DFT results

Q: What does r²SCAN+rVV10 with HSE06 band edges give for zinc selenide (100) with a barium stannate (100) overlayer, coincidence cell 2?
A: The valence offset (film less substrate) is -1.86 eV and the conduction offset (film less substrate) is -1.61 eV.

Task: estimate the r²SCAN+rVV10 result for a hexagonal gallium nitride (10$\bar{1}$0)/yttrium orthoferrite (110) stack.
Answer: work of separation 1.94 J/m², shortest distance across 1.88 Å and interface dipole 0.359 eV

Q: What does HSE06 give for Be$_{2}$F$_{17}$H$_{4}$Li$_{2}$Lu$_{3}$NNa in No. 146?
A: The calculated band gap is 9.1 eV.

Task: estimate the r²SCAN+rVV10 result for Fm-3m TiC(100) on Fm-3m Cu(110), fit 4.
Answer: work of separation 2.31 J/m², shortest distance across 2.01 Å and contact potential -0.0267 eV